Simulation summary

Calculations on the (001) surface of FePt2 (I4/mmm) (5.7 Å film) with DFT (PBEsol) yield a surface formation energy of 1.8 J/m^2. With DFT (PBEsol), we obtain for BaPt2Au3 (P6/mmm) (remark: doubtful) a mean density of states in a window of roughly ±0.4 eV centred on E_F of 0.399 states/eV per atom.